Crystal  Symmetry  Case  Theory  Calculated band gap [eV]
Ti4FeZn  P4/mmm  (110) surface, 8.3 Å film  DFT-r2SCAN  0.00
In2Se  C2/m  (110) surface, 7.8 Å film  SOGGA  0.00
orthorhombic Br3 Ca2 Cl4 Cs4 I1  Amm2  -  PBE0  6.17
tetragonal Ag1 O4 P1 Zn1 (100)  I-4  12.8 Å thick film  r²SCAN+rVV10  2.41
orthorhombic Pb4 Se3 Te1  Fmmm  -  HSEsol  0.60
Y3Te2Se  I4/mmm  (110) surface, 5.9 Å film  DFT-HSE06  0.00
tetragonal NaAlH4  -  -  HISS  6.36
tetragonal C1 Ge1 Si1 (100)  I-4m2  8.3 Å thick film  DFT-HSE06  0.00
tetragonal Pt3 Rh1 (110)  P4/mmm  5.8 Å thick film  DFT-PBEsol  0.00
orthorhombic Bi2 Ti1  Fddd  -  vdW-DF3-opt1  0.00
rhombohedral Cr1 Rb1 Se2 (11-20)  R-3m  3.8 Å thick film  PBEsol+DMFT  0.00
monoclinic Sc3 Se1 Te1 (010)  P21/m  7.8 Å thick film  DFT-HSE06  0.00